Computed values

Task: estimate the RPBE on rescaled rev-vdW-DF2 geometries result for outward diffusion of C at the Al/Rh-terminated RhAl(110) surface (1.3 C atoms/nm², from its most stable site 2.15 to 4.3 Å deep to that up to 2.15 Å deep) (remark: not checked against measurements; not the effective barrier, as the route passes a lower minimum that would trap the atom).
Answer: energy of the saddle point relative to the starting site, without zero-point energy 0.73 eV

Task: estimate the rev-vdW-DF2 result for F out-diffusion at the Co/Si-terminated CoSi$_{2}$(110) surface (the most weakly bound atom of an adsorbed layer of 4.9 F atoms/nm² (4 per cell), with the others left on the surface, from its most stable site up to 2.15 Å deep to that on the surface) (remark: not checked against measurements; metastable, as a structure with a displaced host atom lies over 1 eV lower; not the effective barrier, as the route passes a lower minimum that would trap the atom).
Answer: energy of the saddle point relative to the starting site, without zero-point energy 0.47 eV